{"formula": "TaWMo2S8", "sg": "Pmm2", "case": "+3.6% uniaxial strain along [100]", "xc": "PBE+D3(BJ)", "theoretical bandgap [eV]": 0.00}
{"formula": "ScAl3O6", "sg": "Cm", "case": "+3.6% biaxial strain in the (100) plane", "xc": "CHGNet 0.3.0 (machine-learned potential)", "elastic strain energy [meV/atom]": 19.54, "average of the two in-plane principal stresses (tension taken as positive) [GPa]": 8.082}